compound & symmetry & theory & remark & result \\
\hline
Na2CuPS4 & I-4 & r²SCAN & - & ρ 2.666 g cm⁻³; average nearest-neighbour interatomic distance 2.296 Å; lattice parameter a 6.403 Å; c lattice constant 8.167 Å; mean bond length between the Na site and its 4 nearest neighbours 2.881 Å \\
TaCo2B2 & Fmmm & r²SCAN & - & lattice parameter a 4.744 Å; unit-cell parameter b 4.745 Å; c lattice constant 8.418 Å; ρ 11.23 g cm⁻³; average nearest-neighbour interatomic distance 2.065 Å; mean bond length at the Ta site for 16-fold coordination 2.617 Å \\
In3BP4 & Amm2 & PET-OMat-S (machine-learned potential) & without LO-TO splitting & maximum zone-center phonon frequency (no LO-TO splitting) 597 1/cm \\
Ac4N2TeSeI2 & Cm & r²SCAN & - & formation energy -1.9 eV/atom \\